Calculated properties

[r2SCAN] gallium(III) nitride in P63mc, (10-10) cleavage through a layer of substitutional Sc on Ga sites, WZ phase, Sc coverage of the plane 1.51 nm⁻² = 1 per 4 primitive surface cells, cell charge q = 0, interlayer distance at the cut 1.84 Å, both surfaces Ga–N terminated (remark: not checked against measurements): change in relaxed ideal work of fracture per Sc atom (energy at the new surface minus that in the bulk, negative if embrittling) = -0.51 eV, relative change in relaxed work of separation with respect to the pure crystal = -3.3 %, relaxed cleavage energy (sum over both faces) = 3.59 J/m^2
[r2SCAN+rVV10] layered hexagonal (held flat) ZnO with La on 12.5% of the cation sites and compensating vacancies on 6.25% of the cation sites, stress-free, one quasi-random Zn39La6O48 cell: Bader charge of Zn (average) = 1.29 e, Bader charge of La (average) = 2.08 e, Bader charge of O (average) = -1.31 e
[r2SCAN+rVV10] uncovered (110) face of molybdenum, band of the C-H stretch of CH bonded to two C, Mo and Pt (mixed with the C-H stretch of CH bonded to two C and three Mo; one mode per cell) at the reacting site after the step Pt(MeCp)Me3 → Pt(MeCp)Me2* + Me*, 1.1 nm² per periodic cell (remark: such values missed their lab check in r2SCAN+rVV10; other bonds also changed, which the equation doesn't show; the product may have lower forms): harmonic wavenumber = 3009 cm^-1, anharmonic vibrational frequency in the Morse approximation = 2866 cm^-1, ω_harm (D in place of H) = 2213 cm^-1
[HSE06] sphalerite zinc telluride, Bi substitutional on Te: shortest Bi–Zn separation, defect charge +1 = 2.68 Å, displacement of Bi from the lattice site in charge state +1 = 0.08 Å, shortest Bi–Zn separation, defect charge 0 = 2.62 Å, displacement of Bi from the lattice site in charge state 0 = 0.07 Å
[ωB97M-V//r2SCAN+rVV10] SiH2I2/hexagonal La2O3(0001) (clean), 0.83 intact molecules per nm² (remark: not checked against measurements; at best metastable, as a reacted form is lower in r2SCAN+rVV10): adsorption energy E_ads (negative = exothermic) = -1.44 eV
[PBEsol (partly with r2SCAN force constants) + T-matrix and Boltzmann transport] monoclinic hafnia in P21/c, Ni substitutional on Hf, defect charge -2, spin moment 2 μ_B, concentration 1·10²⁰ cm⁻³, neglecting scattering by free electrons and holes (remark: the same calculation in r2SCAN missed its lab check on dopants that give free carriers; the defect's scattering is probably a little low; leaves out scattering by the defect's spin or reorientation; the host's anharmonic force constants fit less well than usual): average defect scattering rate of 1.5 THz phonons from the force-constant difference alone = 25 ns⁻¹, average defect scattering rate of 2 THz phonons from the force-constant difference alone = 79 ns⁻¹, average defect scattering rate of 3 THz phonons from the force-constant difference alone = 74 ns⁻¹, average defect scattering rate of 4 THz phonons from the force-constant difference alone = 64 ns⁻¹, average defect scattering rate of 6 THz phonons from the force-constant difference alone = 81 ns⁻¹, average defect scattering rate of 8 THz phonons from the force-constant difference alone = 79 ns⁻¹
[HSE06-D3(BJ)//r2SCAN+rVV10] α-cristobalite SiO2(101) with 4.9 single silanols per nm², reaction Mg-O-H* + InMe3 → Mg-O-InMe2* + CH4 (next cycle's ligand exchange; following O-H* + MgCp2 → O-Mg(C5H5)* + CpH and then O-Mg(C5H5)* + H2O → O-Mg(OH)* + CpH; the grafted Mg is bonded to two O and one OH of the surface), 1.63 nm² cell (remark: not checked against measurements; the reference surface relaxed to a lower form; the starting fragment isn't quite the equation's): E(pre-reaction complex) − E(surface) − E(gas-phase reactant) = -1.17 eV, reaction energy with reactants and products at infinite separation = -2.20 eV, reaction energy ΔE_r before product desorption, referenced to the separated reactants = -2.29 eV, energy change on desorption of the product molecule (adsorbed → gas) = 0.10 eV
[r2SCAN+rVV10//rev-vdW-DF2] solid C10H20ClN2Sb (SMILES CC(C)(C)[N]1C=C[N](C(C)(C)C)[Sb]1[Cl]), molecular solid, SG Pbca, 8 f.u./cell (remark: the same calculation in rev-vdW-DF2 missed its lab check on differences between like compounds; melting and decomposition are ignored; the crystal's bond lengths may be wrong, to judge by measurements; the molecule's bonding changes as it leaves the crystal): common logarithm of the equilibrium vapor pressure in Pa at 25 °C = -3.5, common logarithm of the equilibrium vapor pressure in Pa at 100 °C = 0.4, common logarithm of the equilibrium vapor pressure in Pa at 150 °C = 2.2, common logarithm of the equilibrium vapor pressure in Pa at 200 °C = 3.7, solid–vapour equilibrium temperature at 1 Torr = 420 K
[RPBE//rev-vdW-DF2] the reaction Ir(CH2CHCH2)3* → Ir(CH2CHCH2)2(CH2CCH2)* + H* on Ir(211) precovered with 7.7 NH per nm², 1.82 nm² cell: transition-state energy relative to the gas-phase reactant = 2.61 eV, transition-state energy relative to that on the clean surface, both referenced to the gas phase = 4.00 eV
[ωB97M-V/SMD//B3LYP-D4] aqueous cleavage of the Si-O bond of Si-OH at a corner of the cage Si4O6, whose other corners bear H (a cluster model of SiO2) by water (helped by H3PO4), 3 additional explicit water molecules, 1 M etchant, associative mechanism (remark: this method missed its lab check; a structure keeps a stray imaginary mode): ΔG‡(25 °C, largest rise from reactants or any earlier minimum) = 58.9 kJ mol⁻¹, log10(k_Eyring/s⁻¹) per bond at 25 °C with 1 mol/L etchant = 2.5, log_10 of the per-bond second-order Eyring rate constant (M⁻¹ s⁻¹) at 25 °C in the dilute limit = 2.5
[RPBE] Si diffusion along the coherent interface of Rh(111) with Ru(0001), surface cell ratio 1:1, misorientation 0°, Ru strain ε1 = -0.6%, ε2 = -0.6% (remark: the same calculation in r2SCAN missed its lab check; an idealized interface): activation energy Q for diffusion parallel to [-101], incl. any defect formation = 2.42 eV, activation energy Q for diffusion parallel to [1-21], incl. any defect formation = 2.42 eV, activation energy in the easiest direction minus the bulk value = -0.20 eV, minimum Q_gb plus segregation energy, relative to lattice diffusion = -0.16 eV
[r2SCAN on HSE06 geometries] alpha-aluminum oxide in R-3c, pair made of a La substitutional on Al and a C substitutional on Al, charge 0, spin 1/2, about C1 symmetry, nucleus: O with 1 C at 1.34 Å, 2 Al at 1.90 to 2.10 Å and 1 La at 2.19 Å, 1.34 Å from the atom with the most spin: ¹⁷O nuclear quadrupole coupling e²Qq/h = -8.45 MHz, spin-up minus spin-down electron count in the atom's Voronoi cell = 0.066 electrons
[rev-vdW-DF2] clean 2×1-reconstructed Si(001) surface, band of the antisymmetric Si-H stretch of SiH2 bonded to Ge and Si (one mode per cell) at the reacting site after the step Si2H6(g) → Si2H5* + H* (at neighbouring atoms of two dimers in one row (bare Si and bare Ge)), 2.4 nm² per periodic cell (remark: not checked against measurements; the product may have lower forms): IR intensity per cell with the field normal to the surface = 0.3 km/mol
[r2SCAN+rVV10] glassy Hf2Si2O5N2, one N2 molecule (remark: not checked against measurements; a learned potential made the glass; for the intact gas, which may also react with the glass; in some cells the barrier is only a lower bound for its path, or the gas is partly an ion, which semilocal DFT favours): median permeation activation energy E_P (5 cells, maximum along the most favorable pathway through the glass, measured from the free gas) = 2.65 eV, ZPE-corrected permeation barrier (highest point on the lowest-barrier path through the glass, relative to the free gas, median of 5 cells) = 2.72 eV, energy barrier for diffusion along the easiest path through the glass (highest point minus lowest-energy site, median of 5 supercells) = 2.64 eV, diffusion barrier height ΔE‡ + ΔZPE (highest point of the easiest path through the glass minus the lowest site, median of 5 cells) = 2.63 eV
[optB88-vdW//rev-vdW-DF2] SiH2 adsorbed on Ru/Si-terminated CsCl-type RuSi(110) precovered with 15.4 F per nm², slab cell with a surface area of 0.97 nm² (remark: the same calculation in rev-vdW-DF2 missed its lab check on clean surfaces; the surface itself rearranges; the layer rearranges into a lower form than its reference; the search may have missed a lower arrangement of the layer; may include a further rebuilding of the surface; the layer is metastable): formation energy relative to SiH4(g) and H2(g) = 0.21 eV, adsorption energy penalty vs. the clean surface (positive = weaker binding) = 0.92 eV
[r2SCAN with a full core hole] amorphous oxide of In and Ga in the atomic ratio 3:1, O atom (of a hydroxyl; neighbours Ga at 2.05 Å (which has 5 O), In at 2.20 Å (6 O), In at 2.47 Å (5 O); H at 1.000 Å; 1.0 Å from the defect) at interstitial H (charge +1; as a hydroxyl; nearest metals Ga at 2.4 Å, In at 2.6 Å, In at 2.7 Å, In at 2.9 Å and In at 3.1 Å), 1 eV smearing, energy calibration from the experimental ZnO peak position (remark: such values missed their lab check; a learned potential made the glass): O K-edge onset energy (σ = 0.25 Mb) = 533.26 eV, E_centroid (O K-edge XAS, 528–548 eV) = 539.32 eV, O K-edge NEXAFS peak position (1st of 2) = 535.4 eV, energy of the 2nd of 2 peaks in the O K-edge XANES = 538.9 eV